Computed values

| Formula | Symmetry | System | Theory | Result |
|---|---|---|---|---|
| Cs₃LuBr₆ | Fm-3m | at 0.5 GPa | PBEsol | atomic volume 42.6 Å^3/atom |
| germanium carbide (GeC) | P3m1 | -1.5% biaxial strain in the (0001) plane | LDA | calculated band gap 2.20 eV |
| CdPTe₃ | C2/m | +3.6% biaxial strain in the (001) plane, other dimensions held | PBE+D3(BJ) | E(ε) − E(0) 17.68 meV atom⁻¹; average in-plane stress (tensile positive) 2.542 GPa |
| ordered In₀.₄Ga₀.₆P₀.₄As₀.₆ | Cm | +1% biaxial strain in the (010) plane | PBEsol | longest In bond length in the first coordination shell 2.642 Å; strain perpendicular to the (010) plane -0.587 % |